DFT results

With r²SCAN, we obtain for SrLaSn4 (P2/m) a volume of 32 Å3/atom.